{"compound": "AgAlAs4Si2", "space_group": "I-42m", "method": "r2SCAN", "bulk modulus [GPa]": 75}
{"compound": "B4C3W5(01-12)", "space_group": "R3m", "method": "r2SCAN", "surface energy [J/m²]": 3.30}